First-principles data

Ti-site Mo in rutile TiO2 (P42/mnm) (charge -1, spin 3/2, about D2h symmetry, nucleus: Ti with 6 O at 1.90 to 2.01 Å, 2.95 Å from the atom with the most spin, mean of 2 alike) was studied in r²SCAN on HSE06 geometries, where its site spin magnetisation (Voronoi-cell integration) equals 0.064 electrons.
Within r²SCAN with HSE06 band edges, B on Sn's site in Zn2SnO4 (P4122) (in the growth that favours it most, with chemical potentials relative to the elements of -5 eV for B and -3.41 eV for Sn) (remark: not converged with the cell's size; not checked against measurements) is found to have an energy of formation for net charge +3 with the electron chemical potential at the VBM of 1.10 eV.
The recoil ejection of HfF2 from the surface of hydroxylated monoclinic HfO2(-111), with 2.3 terminal OH and 2.3 bridging OH per nm², then modified (OH replaced by F: 3.1 per nm²) (kick along the outward normal to the group HfF2 as a whole with ligands that it shared with its neighbours, which has 5 Hf-O and 1 F-Hf bonds to the surface and whose Hf lies 1.85 Å below the highest atom, 1.31 nm² cell at 0 K) was studied in RPBE on r²SCAN geometries (remark: not checked against measurements), where its unrelaxed removal energy of neutral HfF2 (all atoms fixed) equals 15.06 eV.
An O atom (bonded to 1 In and 3 Ga; 2.97 Å from the defect) at an O vacancy holding one H (charge +1; as H on metal; the missing O was bonded to 1 In, 1 Ga and 2 Zn; nearest metals Zn at 1.9 Å, Zn at 2.0 Å, Ga at 2.1 Å, In at 2.4 Å and In at 3.3 Å) in a-In–Ga–Zn–O with cation ratio In:Ga:Zn = 2:3:1 was studied in HSE06 on r²SCAN geometries (remark: such values missed their lab check; a learned potential made the glass), where its nuclear quadrupole coupling constant C_Q of ¹⁷O equals 3.12 MHz.
An ordered monolayer of the carboxylic acid C12H22O2 (R-COOH → RCOO* + ½ H2, R = undec-10-enyl) on bare Au(111) (3.92 molecules per nm², 2 per cell) was studied in optB88-vdW on rev-vdW-DF2 geometries (remark: not checked against measurements; without the herringbone reconstruction), where its ΔE_rxn per molecule (vs uncoated surface + gas, negative if favourable) equals -0.97 eV.
Within DFT (PBEsol), the band of the Ge-H stretch of GeH3 bonded to Si (the higher in wavenumber of 2 such; one mode per cell) at the reacting site after the step GeH4(g) → GeH3* + H* (at the two atoms of one dimer (bare Si and bare Sn)) on clean (2 × 1) Si(001) surface (2.4 nm² surface cell) (remark: the product may have lower forms) is found to have a mean bond distance of the stretching bonds of 1.537 angstrom.
An added Hf atom in Al3Hf (I4/mmm) (having taken the site of one Al, which it pushed off, D022 structure) was studied in RPBE + dilute-defect thermodynamics (remark: not checked against measurements; may not be converged with the cell's size), where its effective defect formation energy in the stoichiometric compound at low temperature equals 2.00 eV.
the gas-phase dissociative ionization e⁻ + Ga(OH)(Me-amd)2 → Ga(Me-amd)2⁺ + OH + 2 e⁻ (Me-amd: N,N'-dimethylacetamidinato) was studied in B2GP-PLYP-D3(BJ)//ωB97X-D3(BJ) (remark: not checked against measurements), where its 0 K thermochemical threshold energy equals 8.73 eV.
An O atom (neighbours Ga at 1.82 Å (which has 4 O), Ga at 1.88 Å (4 O), Zn at 1.96 Å (3 O); 2.97 Å from the defect) at an O vacancy (charge 0; the missing O was bonded to 1 In and 2 Zn; nearest metals Zn at 1.8 Å, In at 1.8 Å, Zn at 1.8 Å, In at 3.4 Å and In at 3.4 Å) in a-In–Ga–Zn–O with cation ratio In:Ga:Zn = 1:3:2 was studied in r²SCAN with a full core hole (remark: such values missed their lab check; a learned potential made the glass), where its O K-edge NEXAFS onset shift referenced to the same atom without the defect equals -0.06 eV and its O K-edge NEXAFS centroid shift referenced to the same atom without the defect equals 0.05 eV.
A defect pair of Zr-site Mg and Zr-site Si in m-ZrO2 (charge -1, spin 1/2, about C1 symmetry, nucleus: Zr with 7 O at 2.04 to 2.30 Å, 2.15 Å from the atom with the most spin) was studied in r²SCAN on HSE06 geometries (remark: this charge is never the stable one), where its ⁹¹Zr quadrupole coupling constant CQ equals -16.4 MHz and its site spin magnetisation (Voronoi-cell integration) equals -0.011 electrons.
Within PW6B95-D3(BJ)//ωB97X-D3(BJ), the gas-phase abstraction Mo((CH3)3CN)2(N(CH3)2)2 + CH3 → Mo((CH3)3CN)2(CH3NCH2)(N(CH3)2) + CH4 (remark: the same calculation in ωB97M-V missed its lab check on transition metals' reaction enthalpies) is found to have an enthalpy change from reactants to products at 298 K of -79.7 kJ/mol.
Within rev-vdW-DF2 with HSE06 band edges, Ga-site Si in GaAlSb2 (gallium aluminum antimonide) (P-4m2) (ordered structure, atoms exchanged with the bulk elements) (remark: not checked against measurements) is found to have a ΔHf (EF = E_VBM + Eg/2) of 0.96 eV and a lowest-formation-energy charge state at midgap of 1 e.
HNMe2 adsorbed on zinc-blende ZnS(110), with one H2S for each top Zn, a third of them split into SH and H (coverage 0.82 per nm², reacted: C2H8N (with H from the surface, unbound)) was studied in HSE06-D3//r²SCAN+rVV10 (remark: not checked against measurements; the surface is metastable, as it has a lower form; other products may be lower), where its E_ads for reactive adsorption from the gas phase (negative if exothermic) equals -1.28 eV.
Within B2GP-PLYP-D3(BJ)//ωB97X-D3(BJ), the gas-phase dissociative electron attachment e⁻ + Mg(OH)(dmap) → Mg(OH) + dmap⁻ (dmap: 1-dimethylamino-2-propoxo) (remark: not checked against measurements) is found to have a 0 K thermochemical threshold energy of 3.11 eV.
Within r²SCAN+rVV10, Ti-doped polar orthorhombic ZrO2 (Pca2₁) with Ti on 12.5% of cation sites ((111) epitaxial film, biaxial strain of 0%, alloy modelled by one Zr28Ti4O64 SQS, spatially uniform switching via a tetragonal structure) is found to have an anion switching displacement relative to the cations (mean) of 0.547 angstrom and a path-averaged Z* per anion of -1.97 e.
The band of the Si-O stretch of OH bonded to Si (mixed with the motion of the slab's own bonds; bend of OH bonded to Si; 2 modes per cell) at the reacting site before the step O-SiMe3* + MgCp2 → O-Mg(C5H5)* + Si(C5H5)Me3 (earlier: SiMe3(NMe2) binds at O-H and loses NMe2 as HNMe2) on OH-terminated α-cristobalite SiO2(101) with 4.9 single Si-OH groups per nm² (1.6 nm² surface cell) was studied in rev-vdW-DF2 (remark: not checked against measurements), where its infrared intensity per cell for polarization perpendicular to the surface equals 2.6 km/mol.
Within transition-state theory on r²SCAN+rVV10, the etch step CHF3(g) → CHF2 (on 1 P) + F (on 1 In) (CHF3 breaking its C-F bond) on clean InP(110) surface (1.47 nm² supercell) (remark: not checked against measurements) is found to have a log10 of the rate per empty site in s⁻¹ for gas-phase reactant at 1 Torr crossing the barrier at 25 °C of -13.0, a log10 of the rate per empty site in s⁻¹ for gas-phase reactant at 1 Torr crossing the barrier at 250 °C of -6.7, a log10 of the rate per empty site in s⁻¹ for gas-phase reactant at 1 Torr crossing the barrier at 600 °C of -3.0, a log10(k/s⁻¹) from the adsorbed state at 25 °C of -8.2, a log10(k/s⁻¹) from the adsorbed state at 250 °C of 0.3 and a log10(k/s⁻¹) from the adsorbed state at 600 °C of 4.8.
Within r2SCAN meta-GGA, a free-standing 1.25 nm thick (110) film of PtAl2 (Fm-3m) (6 atomic layers, 300 K, current along [001]) (remark: not checked against measurements) is found to have a ballistic conductance per unit width of 12.4 G₀/nm, a ballistic conductance per unit area of 0.767 ×10¹⁵ S/m², a ballistic conductance per unit area relative to bulk of 0.833 and a bulk-normalized conductivity (CRTA, same τ as bulk) of 0.649.
α-Ga2O3 (R-3c) with 1.56 % of the Ga atoms substituted by Mo, i.e. 6.5×10²⁰ Mo per cm³ (neutral dopants in a periodic supercell, undoped r2SCAN lattice parameters, without SOC) was studied in r2SCAN meta-GGA (remark: not checked against measurements), where its calculated band gap Eg of the undoped host equals 3.513 eV.
Within rev-vdW-DF2, the band of the symmetric N-C stretch of CH3 bonded to N (2 modes per cell) at the reacting site before the step N-Hf(NH2)(NMe2)2* + NH3 → N-Hf(NH2)2(NMe2)* + HNMe2 (earlier: Hf(NMe2)4 binds at N-H and loses NMe2 as HNMe2, then NH3 replaces the grafted group's NMe2 with NH2, releasing HNMe2) on β-Si3N4(0001) functionalized with NH2 at 6.0/nm² and NH at 6.0/nm² (1.5 nm² surface cell) (remark: such values missed their lab check in r2SCAN+rVV10) is found to have an intensity-weighted band center in the harmonic approximation of 958 cm-1.
interstitial F at the coincidence interface of Pnma NiSi(010) with Ta-terminated WC-type TaN(0001) (areal solute density 1/1.42 nm⁻², commensurate 5:19 surface cells, θ = 7.4°, ε(TaN) = 3.5%, -3%) was studied in r2SCAN meta-GGA (remark: not checked against measurements; an idealized interface, with no sites tried inside the TaN; the host has moments that may be an artifact; the conductor would break within itself first), where its surface segregation energy of an interstitial solute from bulk NiSi onto the NiSi fracture surface (< 0 when bound) equals -4.91 eV.
the third transition state in the aqueous cleavage of the Si-N bond of Si(NHSiH3)(NH2)2-NHSiH3 (a cluster model of silicon nitride) by HF with H3PO4 (3 further explicit waters, etchant at 1 mol/L, its parts already together, associative path; at this point: 2 H transfers) was studied in ωB97M-V/SMD//B3LYP-D4, where its Wiberg bond index of the Si–N bond to the leaving group equals 0.57, its IAO atomic charge at the Si centre equals 1.75 e and its charge of the departing N atom in the intrinsic atomic orbital basis equals -1.07 e.
A Zn atom (with a share of the trapped electrons; neighbours O at 1.92 and 2.06 Å; nearest metal Zn at 2.54 Å; 2.66 Å from the defect) at an O vacancy holding one H (charge -1; as H on metal; the missing O was bonded to 1 In and 3 Zn; nearest metals Zn at 2.2 Å, Zn at 2.2 Å, Zn at 2.2 Å, In at 2.3 Å and Zn at 2.7 Å) in amorphous InZnO_x (In/Zn = 1/1) was studied in LAK on r²SCAN geometries (remark: such values missed their lab check; a learned potential made the glass; it may ionize in a larger cell; metals trap two of the electrons, and in HSE06 such forms are almost never as stable as charge +1), where its zinc-67 quadrupolar coupling C_Q equals 43.0 MHz and its EFG tensor asymmetry equals 0.47.
gaseous IrCp(CO)(NMe3) (name: carbonyl(cyclopentadienyl)(trimethylamine)iridium) was studied in G0W0@ωB97X-D3(BJ)//ωB97X-D3(BJ) (remark: not checked against measurements), where its BE of occupied level 7 (levels counted from the highest, degeneracies grouped) equals 11.5 eV, its BE of occupied level 8 (levels counted from the highest, degeneracies grouped) equals 13.0 eV, its BE of occupied level 9 (levels counted from the highest, degeneracies grouped) equals 13.2 eV, its BE of occupied level 10 (levels counted from the highest, degeneracies grouped) equals 13.6 eV, its BE of occupied level 11 (levels counted from the highest, degeneracies grouped) equals 13.8 eV and its BE of occupied level 12 (levels counted from the highest, degeneracies grouped) equals 13.9 eV.